Computed values

Crystal  Symmetry  System  Functional  Remark  Result  lab value
FeB-type hafnium monosilicide(100) slab  -  10.2 Å slab  LDA  doubtful: it includes the strain energy of another functional's geometry  γ$_{surf}$ 2.87 J/m2  -
rhombohedral Ti$_3$AlO$_6$  R3, rhombohedral  neutral Ti vacancy defect (Vac$_{Ti}$) (site 3 of 3), 40-atom supercell  PBEsol  -  D(E) averaged from about 0.4 eV below to about 0.4 eV above E$_F$ 0.522 states/eV per atom  -
HfTiS4  Pc  (010) surface, 6.2 Å film  PBE  -  γ$_{surf}$ 0.19 J/m2  -
tetragonal Au$_2$CoSn  P4mm, tetragonal  -  LDA  -  volume per atom 16.2 Å^3/atom  -
hexagonal ordered W$_{0.5}$Mo$_{0.5}$STe  P-6m2, hexagonal  neutral Mo vacancy defect (Vac$_{Mo}$), 24-atom supercell, elemental reference states  rev-vdW-DF2  -  energy of formation 2.53 eV  -
orthorhombic carborundum  Pmm2, orthorhombic  Ga dopant on a C site (Ga$_{C}$) (next to 4 C), +2.4% biaxial strain in the (010) plane, 1/16 doping  PBE  -  substitutional energy -2.45 eV  -
rhombohedral PbSiGe$_2$(11-20) slab  R3m, rhombohedral  10.6 Å slab  PET-OMat-S (machine-learned potential)  -  γ$_{surf}$ 0.53 J/m2  -
monoclinic Ba$_3$Cd$_2$Sb$_4$(010) slab  C2/m, monoclinic  9.9 Å slab  PBE  -  ⟨d$_{NN}$⟩ 3.033 Å; film thickness measured between the outermost atomic centers 7.840 Å; shortest interatomic distance d$_{min}$ 2.814 Å  -
monoclinic Li$_4$AsP$_3$Se$_8$  Cm, monoclinic  -  PBEsol  -  crystallographic density D$_x$ 4.321 g/cm3; ⟨d$_{NN}$⟩ 2.397 Å; lattice parameter a 12.88 Å; b-axis length 7.637 Å; c 7.603 Å; β (conventional cell) 121.8 deg  -
orthorhombic ordered Hf$_{0.5}$Ti$_{0.5}$NbO$_4$  Cmm2, orthorhombic  -  optB88-vdW+U  -  D(E) averaged from about 0.4 eV below to about 0.4 eV above E$_F$ 0.307 states/eV per atom; spin polarization P close to the Fermi level 53.40 %; largest local spin magnetic moment μ$_{spin}$ 0.972 μB  -
lonsdaleite germanium  -  substitutional N impurity (N$_{Ge}$), 25% N doping, -2% biaxial strain in the (0001) plane  LDA  doubtful  net spin magnetization integrated over the cell 0.003 μB; largest local spin magnetic moment μ$_{spin}$ 0.001 μB  -
defect chalcopyrite CdAl$_2$Te$_4$  -  Zn dopant on an Al site (Zn$_{Al}$) (site 2 of 2), substitution level 1/10  PBE  -  substitutional energy 1.01 eV  -
Zr2Ti2Te7Se  -  sheet  PBE  -  E$_{mix}$ (reference: ZrTiSe$_4$ and ZrTiTe$_4$ sheets of the same type) -0.571 meV/atom  -
orthorhombic Ga$_4$P$_3$N  Amm2, orthorhombic  neutral N vacancy defect (Vac$_{N}$), 32-atom supercell  PBE  doubtful  net spin magnetization integrated over the cell 0.184 μB; largest local spin magnetic moment μ$_{spin}$ 0.033 μB  -
trigonal ZrSSe  P3m1, trigonal  -  r2SCAN+D3(BJ)  -  lattice parameter a 3.729 Å; c 18.03 Å  -
orthorhombic dilithium cuprate(010) slab  Immm, orthorhombic  3.7 Å slab  PBE  -  work function φ 2.91 eV  -
rhombohedral TiCrC$_2$(11-20) slab  R-3m, rhombohedral  8.8 Å slab  optB86b-vdW  doubtful  work function φ 4.61 eV  -
smithsonite (zinc(II) carbonate)  R-3c, rhombohedral  -  PBE  -  lattice parameter a 4.714 Å; c 15.27 Å  a = 4.653, c = 15.025 Å (calcite type (smithsonite), 299 K, X-ray diffraction)
Ga4PAs2Sb  P3m1  neutral P vacancy, 32-atom cell, from the pure elements  PBE  -  energy of formation 2.53 eV  -
hexagonal ordered Ta$_{0.5}$Nb$_{0.5}$C  P-6m2, hexagonal  -  r²SCAN  -  lattice parameter a 3.698 Å; c 4.428 Å  -
tetragonal Nb$_5$Ge$_3$  -  Bi dopant on a Ge site (Bi$_{Ge}$) (9-fold site), Bi doping level: 8.33%  PBE  -  lattice parameter a 6.751 Å; c 12.14 Å; avg. dopant–NN distance (9 neighbors) 2.812 Å; volume change per atom 2.165 %  -
orthorhombic TiCoSi(010) slab  Pnma, orthorhombic  3.7 Å slab  MACE-MPA-0 (machine-learned potential)  -  γ$_{surf}$ 2.35 J/m2  -
HfTiSi4  P2/c  (001) surface, 12.2 Å film  PBE  -  ⟨d$_{NN}$⟩ 2.542 Å; film thickness measured between the outermost atomic centers 11.01 Å; shortest interatomic distance d$_{min}$ 2.410 Å  -
cubic ordered Al$_{0.75}$Ga$_{0.25}$N  Pm-3m, cubic  -  CHGNet 0.3.0 (machine-learned potential)  -  ΔH$_{mix}$ relative to AlN (Fm-3m) and GaN (Fm-3m) 19.55 meV/atom  -